Calculated properties

an As vacancy near the interface of pseudomorphic Al0.25Ga0.75As on GaAs(001), 6.4 Å into the GaAs from interface 1, at a site bonded to 4 Ga
functional: HISS
remark: one site in one model; the same calculation in HSE06 missed its lab check
energy of the +3/+1 transition level relative to the valence-band edge of GaAs: 0.17 eV
energy of the +1/-1 transition level relative to the valence-band edge of GaAs: 0.96 eV

As dangling bond (backed by two Ga and one Al) with S in place of the As near the interface of Al2O3 on As-terminated GaAs(001), 1.0 Å into the GaAs from interface 2, the lower As-terminated (001) face of GaAs against Al2O3
functional: HSE06 hybrid DFT
remark: one site in one model; a metastable level; the carrier is trapped on other atoms nearby; this method missed its lab check
energy of the +1/0 transition level relative to the valence-band edge of GaAs: 0.11 eV